DFT results

rhombohedral Nd$_3$SbSe$_3$ [R3c] | DFT (r2SCAN) | bulk modulus K 63 GPa
monoclinic Os$_4$ZnAl$_6$Si [P2$_1$] | DFT (r2SCAN) | theoretical density 10.31 g cm⁻³ | E$_{coh}$ 5.54 eV/atom
orthorhombic Ti$_3$Mo$_2$Tc$_2$(171) slab [Cmcm] | DFT (r2SCAN) | work function Φ 4.55 eV
rhombohedral Sc$_2$CO [R-3m] | DFT (r2SCAN) | ΔH$_f$ -2.11 eV/atom
monoclinic LiMg$_7$Hg$_7$MoSe$_8$S$_8$ [Pm] | r2SCAN+rVV10 | magnetic moment per atom 0.00 μB/atom
monoclinic Rb$_4$Sc$_{15}$S$_{21}$ [Cm] | DFT (r2SCAN) | volume 22.5 Å^3/atom
WC-type TaC [P-6m2] | DFT (r2SCAN) (remark: the magnetic order is undecided) | maximum atomic magnetic moment μ$_{max}$ 0.26 Bohr magnetons | saturation magnetization 0.33 T | absolute DOS spin polarization at E$_F$ 10 % | lowest energy among non-FM spin configurations, referenced to FM 0.5 meV per magnetic atom
hexagonal KAc$_2$Te$_3$ [P6$_3$/mmc] | r2SCAN+rVV10 | G-modulus 17 GPa | modulus of elasticity 43 GPa
triclinic Lu$_4$Sc$_{11}$O$_{21}$(001) slab [P-1] | DFT (PBEsol) | specific surface energy 1.35 J m-2
BaAg2Se2 [I4/mmm] | r2SCAN+rVV10 | volume 24.5 Å^3/atom
rhombohedral Gd$_6$MoO$_{12}$ [R-3] | DFT (r2SCAN) | volume 14.1 Å^3/atom
pyrochlore La$_2$Sn$_2$O$_7$, neutral O vacancy (V$_{O}$) | r2SCAN+rVV10 | vacancy-induced change in total magnetic moment 0.00 Bohr magnetons